Simulation summary

At the PBE level, VNb2N3 (Immm) shows a density of states N(E) averaged over approximately EF ± 0.2 eV of 0.590 states/eV per atom, a spin polarization near EF of 27.01 % and a largest on-site spin moment of 1.224 μ_B.
According to LDA, NaIrSi3 (I4mm) (remark: doubtful: it includes the strain energy of another functional's geometry) has an enthalpy of formation of -0.28 eV atom⁻¹.